gaseous BBr3(thf), thf: tetrahydrofuran
functional: PBE0-D3(BJ)
shortest B-Br distance (centre to ligand): 1.983 Å
longest B-Br distance (centre to ligand): 2.009 Å
B-O distance (centre to ligand): 1.554 Å
intrinsic atomic orbital charge on the central B: 0.04 e
Bader charge on the central B: 1.69 e

gaseous BBr3(OMe2)
functional: PBE0-D3(BJ)
shortest B-Br distance (centre to ligand): 1.983 Å
longest B-Br distance (centre to ligand): 1.997 Å
B-O distance (centre to ligand): 1.592 Å
intrinsic atomic orbital charge on the central B: 0.03 e
Bader charge on the central B: 1.67 e